At the r²SCAN level, Zr on Al's site at the antiphase boundary on (110) in AlAs (F-43m) (after sliding sideways from the ideal structure, charge +1) shows a distance from Zr to its nearest atom (on the site nearest the fault plane) of 2.591 Å and a distance from Zr to its nearest atom (far from the fault) of 2.59 Å.
According to PBEsol, Rh-site Zr impurity at the 60° dislocation (b = 1/2⟨110⟩) in Rh (No. 225) (Burgers vector 1/2⟨110⟩, line along ⟨110⟩, glide plane (111), one defect per 8.0 Å of line) has a distance from Zr to its nearest atom (in the bulk) of 2.67 Å and a Löwdin charge of Zr (in the bulk) of 0.14 e.
At the PBEsol level, Zr_Mo at the 1/2⟨111⟩ screw dislocation in Mo (No. 229) (Burgers vector 1/2⟨111⟩, line along ⟨111⟩, one defect per 8.1 Å of line) shows a distance from Zr to its nearest atom (at the core) of 2.7 Å, a Löwdin charge of Zr (at the core) of -0.09 e, a distance of its best site from the core's centre of 2.9 Å and an excess Voronoi volume of its best site in the clean core of 1.6 %.
According to r²SCAN, Zr on Hf's site at the I2 stacking fault on (0001) in Hf (P63/mmc) has a distance from Zr to its nearest atom (on the site nearest the fault plane) of 3.157 Å, a distance from Zr to its nearest atom (far from the fault) of 3.136 Å and a relaxation volume (far from the fault) of 1.1 Å³.